First-principles data

1. LaMnC in P-1: r2SCAN per-atom electron population of the occupied La(5d) states 2.1, occupied La 5d band center relative to the Fermi level -2.18 eV, per-atom electron population of the occupied La(4f) states 0.2, occupied La 4f band center relative to the Fermi level -1.83 eV, per-atom electron population of the occupied Mn(3d) states 5.7, occupied Mn 3d band center relative to the Fermi level -2.35 eV